Simulation summary

rVV10 predicts that an atomically thin sheet of AsSiTe2Ti2 (No. 115) (3 layers) (remark: doubtful) has a vacuum work function of 4.84 eV.